First-principles data

[r²SCAN] cubic Ra2AlNbO6 (#225): volume = 13 Å³/atom